formula & symmetry & case & method & remark & result & lab value \\
\hline
Li₈N₂Te & I4₁md & nitrogen self-interstitial (Nᵢ) & r²SCAN with HSE06 band edges & - & (−1/−2) charge transition level above the VBM 2.90 eV; (−1/−2) charge transition level below the CBM 0.49 eV; (−2/−3) charge transition level above the VBM 3.16 eV; (−2/−3) charge transition level below the CBM 0.23 eV & - \\
β-Si₃N₄ & P6₃/m & silicon vacancy (V_Si) & HSE06 hybrid DFT & - & (−3/−4) charge transition level above the VBM 3.26 eV; (−3/−4) charge transition level below the CBM 2.51 eV & - \\
ternary skutterudite Rh₂Ge₃Se₃ & - & substitutional fluorine impurity at the selenium site (F_Se), site 18f at 0.02 0.19 0.33, in the growth that favours it most & r²SCAN with HSE06 band edges & - & formation energy with the Fermi level at midgap 1.80 eV & - \\
Cu2Ga2TeSe3 & C2 & (001) surface, ending in Se over Ga, from the bulk band edges & r2SCAN meta-GGA & - & conduction band minimum below the vacuum level 4.58 eV & - \\
Ni₄Sn₃Sb (010) & Pmm2 & terminated by half a layer of SnSb, with 2 Ni beneath & r2SCAN meta-GGA & - & shift of the outer Sn atoms toward the vacuum, relative to the slab midplane -0.19 Å; shift of the outer Sb atoms toward the vacuum, relative to the slab midplane -0.03 Å & - \\
Sr₀.₁₀₈Ba₀.₈₉₂O & Fm-3m & disordered solid solution & r2SCAN meta-GGA & - & cell volume per atom 20.9 Å^3/atom & - \\
monoclinic Na₃VF₆ (010) & - & F-terminated, with F beneath & r²SCAN+U & - & shift of the outer F atoms toward the vacuum, relative to the slab midplane -0.21 Å & - \\
Ca4HfN4 & P-1 & (2-21) surface, ending in CaN (out of Ca4HfN4) over Ca3HfN3 (out of Ca4HfN4) and Ca4HfN4, from the bulk band edges & r2SCAN meta-GGA & - & conduction band minimum below the vacuum level 1.42 eV & - \\
Y4IrTe2Se & P2/m & (001) surface, ending in 2 Te over 2 Y & r²SCAN+rVV10 & - & electron work function 5.59 eV & - \\
La₂ZnPtO₆ & P2₁/c & lanthanum vacancy (V_La) & r²SCAN with HSE06 band edges & further charges may be stable & number of unpaired electrons in the -2 charge state 1; number of unpaired electrons in the -3 charge state 0.00 & - \\
K₂Fe(SO₄)F₃ (100) & Pbcn & K-terminated, with F beneath, from the bulk band edges & HSE06 hybrid DFT & - & ionisation energy 6.99 eV & - \\
Sr21In8Pb7 & Fm-3m & (110) surface, ending in Sr over 2 Pb, 2 Sr and 4 Sr & r2SCAN meta-GGA & - & E_surf 0.62 J m-2 & - \\
r-BS & R-3m & B and S on each other's sites, charge: 0 & r²SCAN+rVV10 & - & swap energy ΔE_swap for two nearby atoms 4.79 eV & - \\
TiFeRhAl & F-43m & (100) surface, ending in half a plane of FeRh over TiAl, from the bulk band edges & r2SCAN meta-GGA & - & conduction band minimum below the vacuum level 3.26 eV & - \\
La₅Ni₂Al₃ & Cmcm & neutral aluminum vacancy (V_Al), site 4c at 0 0.62 0.25, Al-rich & r2SCAN meta-GGA & - & unrelaxed defect formation energy 2.31 eV; change in net magnetisation 0.0 Bohr magnetons & - \\
MgAg3Zn4 & Immm & (114) surface, ending in MgAg3Zn4 over MgAg3Zn4 & r2SCAN meta-GGA & - & mean of the two principal surface stresses (tension positive) 2.6 N/m & - \\
Mg₂OSe (001) & Pmmn & MgSe-terminated, with O beneath, from the bulk band edges & r2SCAN meta-GGA & - & ionisation energy 5.56 eV & - \\
Na5WO4N & Cmc21 & (110) surface, ending in half a plane of Na over N, O, half a plane of Na and NaWO, from the bulk band edges & r2SCAN meta-GGA & - & conduction band minimum below the vacuum level 0.47 eV & - \\
CrGe (111) & P2₁3 & terminated by half a layer of Ge, with Cr beneath & r2SCAN meta-GGA & - & electron work function 4.34 eV & - \\
Ca₂YGa₈ (114) & Immm & Ga-terminated, with Ga, Ga and Ca beneath & r2SCAN meta-GGA & - & electron work function 3.96 eV & - \\
SbSiTe₃ (10-17) & R-3 & Te-terminated, with Te (out of SiTe), Si (out of SiTe), Sb, Te and Te beneath & r²SCAN+rVV10 & - & E_surf 0.28 J m-2 & - \\
MgCuAs & P4/nmm & (001) surface, ending in Mg over As & r2SCAN meta-GGA & - & E_surf 0.65 J m-2 & - \\
GdHBrF & R-3m & - & HSE06 hybrid DFT & - & calculated monolayer band gap 5.75 eV & - \\
Cu₂CdGeTeS₃ & Cm & copper vacancy (V_Cu) & HSE06 hybrid DFT & - & acceptor ionization energy (0/−1) 0.05 eV; (0/−1) charge transition level below the CBM 1.15 eV & - \\
HgBeS₂ & Pna2₁ & mercury vacancy (V_Hg) & r²SCAN with HSE06 band edges & further charges may be stable & number of unpaired electrons in the +2 charge state 0.00; number of unpaired electrons in the -1 charge state 1; number of unpaired electrons in the -2 charge state 0.00 & - \\
GaAs & - & boron–nitrogen complex (B_Ga–N_As) & r2SCAN meta-GGA & - & lowest energy found relative to the nearest-neighbour configuration for defects 4.7 Å apart in charge state 0 -0.66 eV & - \\
Zn₂SiO₄-II & - & - & r2SCAN meta-GGA & - & hull distance 16 meV per atom; E_coh 4.96 eV atom⁻¹; mass density 4.67 g cm⁻³ & Zn2SiO4 (willemite, R-3): density 4 g/cm³ (specific gravity of mineral) \\
Y₆Al₂O (111) & Fm-3m & terminated by half a layer of O, with Y₃Al beneath & r2SCAN meta-GGA & - & E_surf 0.95 J m-2 & - \\
PrB3O6 & C2/c & (10-1) surface, ending in 2 O over B, from the bulk band edges & r2SCAN meta-GGA & 4f levels left out & ionisation energy 6.95 eV & - \\
Zr6Co16Si7 & Fm-3m & dilute Ga solute & r2SCAN meta-GGA & it replaces Si & solution enthalpy at the solid solubility limit 0.17 eV; solute relaxation volume 4.3 Å³ per solute atom & - \\
Ruddlesden-Popper Sr₂TiO₄ & - & neutral titanium vacancy (V_Ti), Ti-rich & r2SCAN meta-GGA & - & unrelaxed defect formation energy 16.74 eV; change in net magnetisation 2 Bohr magnetons & - \\
Li3HoSb2 & P-3m1 & Li vacancy, site 1a at 0 0 0, in the growth that favours it most & r²SCAN with HSE06 band edges & Its formation energy is below zero at every Fermi level, so either the crystal takes up this defect in bulk, or a competing phase that would limit it isn't listed & formation energy with the Fermi level at midgap -0.26 eV & - \\